{"formula": "MnSc2TeO8", "sg": "Cmmm", "case": "(021) surface, ending in half a plane of TeO2 over O", "xc": "r2SCAN+U", "outer atoms move out from slab middle (O) [Å]": 0.44, "outer atoms move out from slab middle (Te) [Å]": 0.07}
{"formula": "gamma-silicon nitride", "case": "phosphorus atom occupying a nitrogen lattice site, in the growth that favours it most", "xc": "r2SCAN with HSE06 band edges", "remark": "further charges may be stable", "formation energy with Fermi level in mid gap [eV]": 5.11}
{"formula": "germanium diphosphide", "sg": "Pbam, orthorhombic", "case": "(010)-oriented surface, outermost layer P, subsurface P and P, from the bulk band edges", "xc": "r2SCAN+rVV10", "ionization potential [eV]": 5.48}
{"formula": "Sc₂TiRh₅B₂ (scandium titanium rhodium boride)", "sg": "P4/mbm, tetragonal", "case": "Sc_Ti–Ti_Sc double antisite, charge: 0", "xc": "r2SCAN", "energy to exchange two nearby atoms [eV]": 0.72}
{"formula": "AgCuSiTe₄Zn", "sg": "I-4, tetragonal", "case": "aluminum atom occupying a silicon lattice site", "xc": "r2SCAN+rVV10 with HSE06 band edges", "transition level above valence band (0/-1) [eV]": 0.04, "transition level below conduction band (0/-1) [eV]": 0.94}
{"formula": "WRu₃ intermetallic", "sg": "P-6m2, hexagonal", "case": "isolated As impurity", "xc": "r2SCAN", "remark": "it replaces W", "heat of solution at saturation [eV]": 0.66, "change of volume [Å³ per solute atom]": -1.3}
{"formula": "ethylenediammonium tetrachlorocadmate", "sg": "P2₁/c, monoclinic", "case": "(100)-oriented surface, outermost layer Cl, subsurface Cd, from the bulk band edges", "xc": "r2SCAN+rVV10", "electron affinity [eV]": 3.55}
{"formula": "Cu₃GaAl₂Se₆ (copper gallium aluminum selenide)", "sg": "C2, monoclinic", "case": "(111)-oriented surface, outermost layer 3 Se, subsurface 3 Al, 3 Se and Ga₂Al, from the bulk band edges", "xc": "HSE06", "electron affinity [eV]": 4.00}
{"formula": "RbNaZn₂P₂ (rubidium sodium zinc phosphide)", "sg": "P-3m1, trigonal", "case": "rubidium-on-sodium antisite defect, in the growth that favours it most", "xc": "r2SCAN with HSE06 band edges", "formation energy with Fermi level at valence band top (charge 0) [eV]": 0.80}
{"formula": "monoclinic zirconium dioxide", "case": "complex of a calcium atom occupying a zirconium lattice site and a strontium atom occupying a zirconium lattice site", "xc": "PBE0", "remark": "the host may rearrange around Ca_Zr–Sr_Zr(0); the host may rearrange around Ca_Zr–Sr_Zr(-2)", "transition level above valence band (0/-2) [eV]": 1.79}
{"formula": "Ir₂MgRuY₃Zn₂", "sg": "Amm2, orthorhombic", "case": "(031)-oriented surface, outermost layer a half-occupied layer of Zn, subsurface Y", "xc": "r2SCAN", "work function [eV]": 2.92}
{"formula": "CdZnS₂ (cadmium zinc sulfide)", "sg": "P-4m2, tetragonal", "xc": "r2SCAN with HSE06 band edges", "p type limit above valence band [eV]": -0.08, "n type limit below conduction band [eV]": -0.44}
{"formula": "AgF₆PSe₃", "sg": "C2/m, monoclinic", "xc": "r2SCAN+rVV10", "exfoliation energy [meV/Å²]": 25.9, "exfoliation energy [meV/atom]": 56, "layer ionisation energy [eV]": 7.21, "layer electron affinity [eV]": 5.41}
{"formula": "hexagonal strontium aluminate", "sg": "P6₃, hexagonal", "case": "chlorine atom occupying an oxygen lattice site, site 6c at 0.21 0.42 0.82", "xc": "DD-RSH-CAM", "transition level above valence band (+1/-1) [eV]": 6.59, "transition level below conduction band (+1/-1) [eV]": 1.60}
{"formula": "L10 NiPt", "sg": "P4/mmm", "case": "dilute W solute", "xc": "r2SCAN", "remark": "it replaces Ni; with a chemical potential of -0.16 eV for the replaced atom", "heat of solution from its element [eV]": -0.85}
{"formula": "Ba₂C₆CaN₆O₆", "sg": "R-3, rhombohedral", "case": "vacant calcium site", "xc": "HSE06", "remark": "further charges may be stable", "transition level above valence band (-1/-2) [eV]": 0.74, "transition level below conduction band (-1/-2) [eV]": 5.29}